r²SCAN gives niobium substituting for tungsten (NbW) in WFeCa2O6 (space group R3) (on 1 of 4 sublattice sites) a mean density of states in a window of roughly ±0.4 eV centred on E_F of 0.147 states/eV per atom, a degree of spin polarisation around E_F of -99.91 %, a total spin moment m_s of the cell of 17 μ_B and a largest on-site spin moment of 3.775 μ_B. HSE gives neutral nitrogen in an interstitial position (N_i) in Au5SiSb (space group P4/mmm) (28-atom supercell) a mean density of states in a window of roughly ±0.4 eV centred on E_F of 0.241 states/eV per atom. HSE gives a neutral titanium monovacancy (VTi) in NbTiY2Si2 (space group P-4m2) (24-atom supercell) a mean density of states in a window of roughly ±0.4 eV centred on E_F of 0.508 states/eV per atom and a largest on-site spin moment of 1.050 μ_B. HSE gives arsenic substituting for silicon (AsSi) in Zn2CaSi2 (space group I4/mmm) (on 1 of 10 sublattice sites) a mean density of states in a window of roughly ±0.4 eV centred on E_F of 0.220 states/eV per atom. r²SCAN predicts that a neutral silicon monovacancy (VSi) (next to 3 Mo, 5 Si, 1 Ta and 1 W) in MoW2Ta2Si10 (space group Fmm2) (45-atom supercell) has a mean density of states in a window of roughly ±0.4 eV centred on E_F of 0.256 states/eV per atom. HSE gives molybdenum substituting for silicon (MoSi) in C54 TiSi2 (on 1 of 24 sublattice sites) a mean density of states in a window of roughly ±0.4 eV centred on E_F of 0.324 states/eV per atom. r²SCAN gives a neutral Zn-on-Ag antisite (site 1 of 5) in Ag12Zn3Ga (space group P4/mmm) (32-atom cell) a mean density of states in a window of roughly ±0.4 eV centred on E_F of 0.296 states/eV per atom. SOGGA gives SnNiRhLaAs (space group P4/nmm) a mean density of states in a window of roughly ±0.4 eV centred on E_F of 0.679 states/eV per atom. GGA-PBEsol gives cobalt substituting for antimony (CoSb) in famatinite Cu3SbS4 (space group I-42m) (on 1 of 4 sublattice sites) a mean density of states in a window of roughly ±0.4 eV centred on E_F of 0.412 states/eV per atom, a degree of spin polarisation around E_F of 0.85 % and a largest on-site spin moment of 0.517 μ_B. GGA-PBEsol predicts that a neutral chlorine monovacancy (VCl) in a sheet of TlRuOCl4 (28-atom supercell) has a mean density of states in a window of roughly ±0.4 eV centred on E_F of 0.454 states/eV per atom. GGA-PBEsol gives Sn7LiRh4 (space group C2/m) (short dopant–dopant distance) a mean density of states in a window of roughly ±0.4 eV centred on E_F of 0.452 states/eV per atom. r²SCAN gives Sb substituting for Ge (site 1 of 2) in Y8Ge5Te (space group I-4) (1 in 10) a mean density of states in a window of roughly ±0.4 eV centred on E_F of 0.706 states/eV per atom. HSEsol gives Ni3In7 (space group Im-3m) a mean density of states in a window of roughly ±0.4 eV centred on E_F of 0.202 states/eV per atom. MS-B86bl gives a neutral phosphorus interstitial (P_i) in Y3PS2 (space group P-3m1) (24-atom supercell) a mean density of states in a window of roughly ±0.4 eV centred on E_F of 0.253 states/eV per atom. optB88-vdW predicts that a neutral selenium monovacancy (VSe) (site 1 of 3) in W3TaS5Se3 (space group P1) (24-atom supercell) has a mean density of states in a window of roughly ±0.4 eV centred on E_F of 0.330 states/eV per atom. r²SCAN+rVV10 gives Cd substituting for Al (site 1 of 3) in Sr2MgIn3Al4 (space group P-4m2) (1 in 16) a mean density of states in a window of roughly ±0.4 eV centred on E_F of 0.246 states/eV per atom. r²SCAN+SOC gives germanium substituting for aluminum (GeAl) in Heusler AlCu2Ti (on 1 of 8 sublattice sites) a mean density of states in a window of roughly ±0.4 eV centred on E_F of 0.438 states/eV per atom. optB88-vdW gives Zn3Au5PdMg3 (space group Imm2) a mean density of states in a window of roughly ±0.4 eV centred on E_F of 0.260 states/eV per atom. r²SCAN gives a neutral titanium monovacancy (VTi) (next to 4 Sb and 8 Ti) in In2Ti5Sb (space group I4/mmm) (32-atom supercell) a mean density of states in a window of roughly ±0.4 eV centred on E_F of 0.915 states/eV per atom. DFT-LDA gives a neutral germanium interstitial (Ge_i) in In4Ca3Ge2 (space group P31m) (27-atom supercell) a mean density of states in a window of roughly ±0.4 eV centred on E_F of 0.373 states/eV per atom. HSE predicts that NiIr2ScB (space group P4/mmm) has a mean density of states in a window of roughly ±0.4 eV centred on E_F of 0.152 states/eV per atom. GGA-PBEsol predicts that antimony substituting for tin (SbSn) in Sn2Ag4Se5 (space group C2/m) (on 1 of 6 sublattice sites) has a mean density of states in a window of roughly ±0.4 eV centred on E_F of 0.416 states/eV per atom. HISS gives Al6AuAg5Sc6 (space group P3) a mean density of states in a window of roughly ±0.4 eV centred on E_F of 0.238 states/eV per atom and an E_mix (ref. ScAuAl and ScAgAl, both P-62c) of -5.717 meV atom⁻¹. r²SCAN predicts that a neutral scandium monovacancy (VSc) in PdSc (space group Pm-3m) (32-atom supercell) has a mean density of states in a window of roughly ±0.4 eV centred on E_F of 0.613 states/eV per atom. r²SCAN+SOC gives PtY4Se2S (space group P2/m) a mean density of states in a window of roughly ±0.4 eV centred on E_F of 0.523 states/eV per atom. r²SCAN predicts that a neutral scandium monovacancy (VSc) in ZnScY2 (space group P4mm) (32-atom supercell) has a mean density of states in a window of roughly ±0.4 eV centred on E_F of 1.198 states/eV per atom. GGA-PBEsol predicts that tantalum substituting for titanium (TaTi) in Ti4O5 (space group I4/m) (x_Ta = 6.25%) has a mean density of states in a window of roughly ±0.4 eV centred on E_F of 0.461 states/eV per atom. r²SCAN+SOC predicts that Sb substituting for Ti in Ti2Ag (space group I4/mmm) (1 in 18) has a mean density of states in a window of roughly ±0.4 eV centred on E_F of 0.768 states/eV per atom. r²SCAN+rVV10 predicts that Pb substituting for In in Nb4InGaB2 (space group P-6m2) (1 in 4) has a mean density of states in a window of roughly ±0.4 eV centred on E_F of 0.319 states/eV per atom. HISS predicts that a neutral scandium monovacancy (VSc) (3-fold site) in Sc3P2Bi (space group P63/mmc) (36-atom supercell) has a mean density of states in a window of roughly ±0.4 eV centred on E_F of 0.250 states/eV per atom. HSE predicts that Cu substituting for Pd in PdPtNi2Ge2 (space group P4mm) (1 in 4) has a mean density of states in a window of roughly ±0.4 eV centred on E_F of 0.222 states/eV per atom. optB88-vdW gives antimony substituting for selenium (SbSe) in famatinite-type Cu3AsSe4 (on 1 of 16 sublattice sites) a mean density of states in a window of roughly ±0.4 eV centred on E_F of 0.403 states/eV per atom.